First-principles data

RbIrPbH6 in F-43m, No. 216 by the Bethe-Salpeter equation (on r²SCAN's bands) => binding energy of the lowest singlet exciton by the Bethe-Salpeter equation 0.271 eV, separation of the lowest singlet from the first that isn't dark 0.000 meV, height of the lowest singlet exciton above the lowest triplet 87.2 meV